## 3C-carborundum (F-43m), sulfur on the carbon site, charge state +2, free-carrier scattering neglected, defect concentration 1 × 10²⁰ cm⁻³, T = 300 K, RTA
r²SCAN + T-matrix and Boltzmann transport results
remark: this method missed its lab check on dopants that give free carriers; the defect's scattering is probably a little low; may not be converged in the phonon mesh
phonon frequency (below which 50% of the heat is carried): 3.6 THz
phonon mean free path (below which 50% of the heat is carried): 1100 nm

## zinc-blende InP (F-43m), H on P's site, neutral, H relaxed off the site, like an interstitial beside a vacancy, 1e20 defects/cm³, 300 K, relaxation-time approximation
PBEsol (partly with r²SCAN force constants) + T-matrix and Boltzmann transport results
remark: the same calculation in r2SCAN missed its lab check
phonon frequency (below which 50% of the heat is carried): 0.76 THz
phonon mean free path (below which 50% of the heat is carried): 590 nm

## zinc-blende GeSi, vanadium on the silicon site, 300 K, relaxation time approx., ordered approximant, 1e20 defects/cc, each with charge -1 and 2 unpaired e⁻, excl. free-carrier scattering
PBEsol (partly with r²SCAN force constants) + T-matrix and Boltzmann transport results
remark: the same calculation in r2SCAN missed its lab check on dopants that give free carriers; leaves out scattering by the defect's spin or reorientation; from a small supercell, whose images affect the defect strongly; the real, disordered material conducts heat much less well
phonon frequency (below which 50% of the heat is carried): 1.3 THz
phonon mean free path (below which 50% of the heat is carried): 930 nm

## elemental silicon (Si), molybdenum substitutional, neutral defect with 2 unpaired electrons, concentration 1 × 10²⁰ cm⁻³, T = 300 K, RTA
r²SCAN + T-matrix and Boltzmann transport results
remark: this method missed its lab check; leaves out scattering by the defect's spin or reorientation
phonon frequency (below which 50% of the heat is carried): 1.5 THz
phonon mean free path (below which 50% of the heat is carried): 1200 nm

## β-trisilicon tetranitride (P6$_{3}$/m), aluminum on the silicon site, charge state -1, free-carrier scattering neglected, defect concentration 1 × 10²⁰ cm⁻³, T = 300 K, RTA
HSE06 (partly with r²SCAN force constants) + T-matrix and Boltzmann transport results
remark: the same calculation in r2SCAN missed its lab check on dopants that give free carriers; the defect's scattering is probably a little low; this method makes the pure crystal's conductivity far too high
phonon frequency (below which 50% of the heat is carried): 4.3 THz
phonon mean free path (below which 50% of the heat is carried): 310 nm

## ZnInGaO4 (R3m), Au on Zn's site, ordered model, charge +1, no free-carrier scattering, 1e20 defects/cm³, 300 K, relaxation-time approximation
HSE06 (partly with r²SCAN force constants) + T-matrix and Boltzmann transport results
remark: the same calculation in r2SCAN missed its lab check on dopants that give free carriers; the defect's scattering is probably a little low; the real, disordered material conducts heat much less well
phonon frequency (below which 50% of the heat is carried): 1.3 THz
phonon mean free path (below which 50% of the heat is carried): 230 nm

## gallium(III) arsenide (GaAs), bismuth on the arsenic site, BTE-RTA at 300 K, neutral defect density of 1e20 cm^-3
r²SCAN + T-matrix and Boltzmann transport results
remark: this method missed its lab check
phonon frequency (below which 50% of the heat is carried): 2.0 THz
phonon mean free path (below which 50% of the heat is carried): 100 nm

## aluminium arsenide (AlAs), aluminum vacancies, charge state -3, free-carrier scattering neglected, defect concentration 1 × 10²⁰ cm⁻³, T = 300 K, RTA
PBEsol (partly with r²SCAN force constants) + T-matrix and Boltzmann transport results
remark: the same calculation in r2SCAN missed its lab check on dopants that give free carriers; the defect's scattering is probably a little low; the change in the bonds probably reaches beyond the atoms calculated; a lower structure may have been missed; this charge state may not be the stable one
phonon frequency (below which 50% of the heat is carried): 1.3 THz
phonon mean free path (below which 50% of the heat is carried): 340 nm

## gallium(III) nitride (GaN), nitrogen vacancies, charge state +1, free-carrier scattering neglected, defect concentration 1 × 10²⁰ cm⁻³, T = 300 K, RTA
PBEsol (partly with r²SCAN force constants) + T-matrix and Boltzmann transport results
remark: the same calculation in r2SCAN missed its lab check on dopants that give free carriers; the defect's scattering is probably a little low; a lower structure may have been missed; this charge state may not be the stable one
phonon frequency (below which 50% of the heat is carried): 1.7 THz
phonon mean free path (below which 50% of the heat is carried): 890 nm

## cubic diamond (carbon), fluorine substitutional, uncharged, spin moment 1 μ$_{B}$ per defect, 1e20 defects per cm³, 300 K, single-mode relaxation time approximation
HSE06 (partly with r²SCAN force constants) + T-matrix and Boltzmann transport results
remark: the same calculation in r2SCAN missed its lab check; leaves out scattering by the defect's spin or reorientation; from a small supercell, whose images affect the defect strongly
phonon frequency (below which 50% of the heat is carried): 5.1 THz
phonon mean free path (below which 50% of the heat is carried): 2500 nm

## alpha-gallia (R-3c), carbon on the gallium site, charge state +1, off-center C, free-carrier scattering neglected, defect concentration 1×10²⁰ cm⁻³, 300 K, RTA
r²SCAN + T-matrix and Boltzmann transport results
remark: this method missed its lab check on dopants that give free carriers; the defect's scattering is probably a little low
phonon frequency (below which 50% of the heat is carried): 2.3 THz
phonon mean free path (below which 50% of the heat is carried): 67 nm

## indium(III) arsenide (InAs), relaxation time approximation (RTA), T = 300 K
r²SCAN + Boltzmann transport (3- and 4-phonon and isotope scattering) results
remark: the host's gap nearly or wholly closes in this functional
phonon frequency (below which 10% of the heat is carried): 0.40 THz
phonon frequency (below which 50% of the heat is carried): 1.1 THz
phonon frequency (below which 90% of the heat is carried): 2.3 THz